Simulation summary

According to r2SCAN on HSE06 geometries, substitutional Ge on the Y site neighboring substitutional Ca on the Y site (GeY–CaY) in cubic Y$_{2}$O$_{3}$ in Ia$\bar{3}$ (charge +1, spin 1/2, on the Y site with 6 O at a mean 2.28 Å and the Y site with 6 O at a mean 2.28 Å, about C1 symmetry, nucleus: Y with 6 O at 2.19 to 2.43 Å, 2.29 Å from the atom with the most spin) (remark: the isotropic part lacks core polarization) has a ⁸⁹Y isotropic hyperfine coupling constant of 6.72 MHz and an anisotropic ⁸⁹Y hyperfine parameter b (A∥ = a + 2b) of 0.17 MHz.